First-principles data

[r2SCAN meta-GGA] HfVO₄ (R3̄m, No. 166): density of states within about 0.2 eV of the Fermi energy = 0.449 states/eV per atom, spin polarisation in the vicinity of the Fermi level = 100 %, maximum atom-resolved spin moment = 1.130 μB
[DFT (PBE)] HfTaPtZn (P4mm): density of states within about 0.2 eV of the Fermi energy = 0.918 states/eV per atom, mean Fermi velocity ⟨vF⟩ = 3.639 10⁵ m/s
[r2SCAN meta-GGA] CaTi₂PAs (P3m1, No. 156), under 4 GPa: density of states within about 0.2 eV of the Fermi energy = 1.052 states/eV per atom
[DFT (PBEsol)] ScAlAs₂ (I4₁/amd, No. 141): density of states within about 0.2 eV of the Fermi energy = 0.198 states/eV per atom, energy per atom referenced to the P4/mmm structure = 21.30 meV atom⁻¹